crystal  space group  theory  remark  result
BaZnSn  P6₃/mmc, #194  r2SCAN+SOC  The undoped crystal's own electrons and holes change the coefficient by 10 μV/K or more up to 10²⁰ per cm³ at 300 K, up to 10²⁰ at 600 K and up to 10²¹ at 900 K, and the second set's often at heavier doping and lower temperature too. Those values, of which some even have their sign reversed, hang on the overlap, and on giving electrons and holes the same relaxation time. r2SCAN can close a real gap  undoped Seebeck coefficient (a, 300 K) -2 μV/K; undoped Seebeck coefficient (a, 600 K) -2 μV/K; undoped Seebeck coefficient (a, 900 K) 0 μV/K; undoped Seebeck coefficient (c, 300 K) -38 μV/K; undoped Seebeck coefficient (c, 600 K) -66 μV/K; undoped Seebeck coefficient (c, 900 K) -86 μV/K
Pb2O3  P21/c  r2SCAN+SOC  The undoped crystal's own electrons and holes change the coefficient by 10 μV/K or more up to 10¹⁸ per cm³ at 900 K, and the second set's often at heavier doping and lower temperature too. Those values hang on the gap, and on giving electrons and holes the same relaxation time. r2SCAN usually makes a gap too narrow. HSE06 gives these bands a gap of 1.97 eV  undoped Seebeck coefficient (best conducting, 900 K) -559 μV/K; undoped Seebeck coefficient (second, 900 K) -459 μV/K; undoped Seebeck coefficient (third, 900 K) 190 μV/K
YBiO₄  C2/c, #15  r2SCAN+SOC  The undoped crystal's own electrons and holes change the coefficient by 10 μV/K or more up to 10¹⁸ per cm³ at 900 K, and the second set's often at heavier doping and lower temperature too. Those values hang on the gap, and on giving electrons and holes the same relaxation time. r2SCAN usually makes a gap too narrow. HSE06 gives these bands a gap of 2.27 eV  undoped Seebeck coefficient (best conducting, 900 K) -629 μV/K; undoped Seebeck coefficient (second, 900 K) -589 μV/K; undoped Seebeck coefficient (third, 900 K) -598 μV/K
LaYCu₂O₂Te₂  P4mm, #99  r2SCAN+SOC  -  undoped Seebeck coefficient (a, 900 K) 384 μV/K; undoped Seebeck coefficient (c, 900 K) -724 μV/K